First-principles data

Within r²SCAN ΔSCF on r²SCAN+rVV10 geometries, a surface Mo atom (bonded to 2 O and 10 Mo, and to N of the adsorbate; 1.0 Å below the adsorbate-free surface's top heavy atom) beside intact adsorbed pyridine on Mo(110), with half a layer of O in threefold hollows (2×1) (coverage 0.89 per nm²) (remark: its lab check passed, but had no case like this) is found to have a Mo 3d5/2 core-electron binding energy (CEBE) from EF on a scale anchored to one measured line of 228.41 eV, a Mo 3d5/2 CLS relative to the substrate component of 0.51 eV, a Mo 3d5/2 initial-state shift vs. the substrate line of 0.58 eV and a core-hole screening contribution to the Mo 3d5/2 BE shift relative to the substrate signal of -0.07 eV.